PBE run on W₃Ag (P2/m, no. 10) finished: density of states N(E) averaged over approximately E_F ± 0.2 eV = 0.664 states/eV per atom, ⟨v_F⟩ = 3.715 10⁵ m/s, Hill shear modulus = 72.83 GPa, Hill Young's modulus E_H = 198.1 GPa, orientationally averaged unscreened plasma frequency = 4.636 eV, ρ_0λ averaged over transport directions = 11.35 10⁻¹⁶ Ω m²
PBEsol run on LaScNiO4 (I4mm), at 2 GPa finished: density of states N(E) averaged over approximately E_F ± 0.2 eV = 0.258 states/eV per atom, electron spin polarization in an energy window around E_F = -60.97 %, max. atomic spin moment m_s = 0.298 Bohr magnetons
PBE run on CaBe2Ge2-type LaNi₂As₂, under biaxial strain of -2.4% in the (001) plane finished: density of states N(E) averaged over approximately E_F ± 0.2 eV = 0.482 states/eV per atom, strain energy = 10.34 meV atom⁻¹, ⟨σ_∥⟩ (tension positive) = -3.898 GPa
LDA (VWN) run on Ru₃Ir (Pmm2, no. 25), under biaxial strain of +1.5% in the (010) plane, other dimensions fixed finished: density of states N(E) averaged over approximately E_F ± 0.2 eV = 0.843 states/eV per atom, ⟨v_F⟩ = 5.613 10⁵ m/s
PW91 run on Sn₃Ge (P4̄m2, no. 115), under biaxial strain of -1.6% in the (001) plane finished: density of states N(E) averaged over approximately E_F ± 0.2 eV = 0.090 states/eV per atom, strain energy = 3.538 meV atom⁻¹, ⟨σ_∥⟩ (tension positive) = -1.080 GPa
rSCAN run on ε-titanium hydride (I4/mmm, no. 139), under biaxial strain of -1.6% in the (001) plane finished: density of states N(E) averaged over approximately E_F ± 0.2 eV = 0.472 states/eV per atom, ⟨v_F⟩ = 2.135 10⁵ m/s
WC run on Th₂Ga (I4/mcm, no. 140) finished: density of states N(E) averaged over approximately E_F ± 0.2 eV = 0.975 states/eV per atom
rev-vdW-DF2 run on CdInNH₂ (P6̄m2, no. 187) finished: density of states N(E) averaged over approximately E_F ± 0.2 eV = 0.331 states/eV per atom
PBEsol run on NdCd (Pm3̄m, no. 221) finished: density of states N(E) averaged over approximately E_F ± 0.2 eV = 4.187 states/eV per atom, ⟨v_F⟩ = 0.937 10⁵ m/s, electron spin polarization in an energy window around E_F = 86.44 %, max. atomic spin moment m_s = 3.251 Bohr magnetons
rev-vdW-DF2 run on CoPt2NiSi2 (R3m), at 5 GPa finished: density of states N(E) averaged over approximately E_F ± 0.2 eV = 0.332 states/eV per atom
r2SCAN run on Pb3Si5 (Amm2) finished: density of states N(E) averaged over approximately E_F ± 0.2 eV = 0.234 states/eV per atom
LAK run on TaW (Cmmm), +2.4% biaxial strain in the (001) plane finished: density of states N(E) averaged over approximately E_F ± 0.2 eV = 0.712 states/eV per atom, ⟨v_F⟩ = 6.237 10⁵ m/s, strain energy = 20.68 meV atom⁻¹, ⟨σ_∥⟩ (tension positive) = 7.674 GPa
LDA run on Fe₂Co₃Ag₃ (P4mm, no. 99) finished: density of states N(E) averaged over approximately E_F ± 0.2 eV = 0.790 states/eV per atom, max. atomic spin moment m_s = 2.737 Bohr magnetons
PBE run on vanadium sesquioxide (R3̄m, no. 166), 4 GPa finished: density of states N(E) averaged over approximately E_F ± 0.2 eV = 0.359 states/eV per atom
LAK run on Ag₃Sb (P6̄m2, no. 187), under biaxial strain of +1% in the (0001) plane (remark: doubtful) finished: density of states N(E) averaged over approximately E_F ± 0.2 eV = 0.320 states/eV per atom, ⟨v_F⟩ = 10.42 10⁵ m/s
revPBE run on InBSb₂ (P3m1, no. 156) finished: density of states N(E) averaged over approximately E_F ± 0.2 eV = 0.232 states/eV per atom, ⟨v_F⟩ = 4.096 10⁵ m/s